Calculated properties

We ran harmonic transition-state theory on optB88-vdW//rev-vdW-DF2 on ring cleavage of surface-bound cyclo[CCH(O)CCHCHCH] to give the open-chain species CCHCHCHCCHO* on Mo(111) (remark: the same calculation in rev-vdW-DF2 missed its lab check on barriers) and found that its log10 of the forward rate constant in s⁻¹ (200 °C) is 4.9, its log10 of the forward rate constant in s⁻¹ (300 °C) is 6.5, its log10 of the forward rate constant in s⁻¹ (400 °C) is 7.5 and its log10 of the backward rate constant in s⁻¹ (300 °C) is 2.1.
When the elementary step NH3* → NH2* + H* on C2H5-covered Ru(10-15) with 5.9 preadsorbed C2H5 per nm² (1.35 nm² cell) is calculated with harmonic transition-state theory on optB88-vdW//rev-vdW-DF2 (remark: the same calculation in rev-vdW-DF2 missed its lab check on clean surfaces' barriers; the layer has a lower arrangement that the search missed; the layer rearranges into a higher form than its reference, and a lower one may exist; the search may have missed a lower arrangement of the layer), the log10 of the forward rate constant in s⁻¹ (200 °C) is 4.1, the log10 of the forward rate constant in s⁻¹ (300 °C) is 5.6 and the log10 of the forward rate constant in s⁻¹ (400 °C) is 6.7.